DFT results

| Compound | Space group | Functional | Computed bandgap [eV] |
|---|---|---|---|
| C18H11BrCl2N2O | P-1 | HSE06 hybrid DFT | 3.26 |